Calculated properties

## trigonal W2NbS6 (space group P-3m1), external pressure of 3 GPa
LDA+SOC results
electronic density of states near the Fermi level (within about 0.2 eV): 0.450 states/eV per atom